Simulation summary

Calculations on MoO(SO4) (P21/m) (temperature: 100) with HSE06 hybrid DFT yield a τ_4ph⁻¹/τ_tot⁻¹ for heat-carrying phonons at T = 100 K (HSE06, Boltzmann equation) of 33.6 % and a phonon mean free path at 50% cumulative lattice thermal conductivity at 100 K (BTE, HSE06) of 98.5 nm.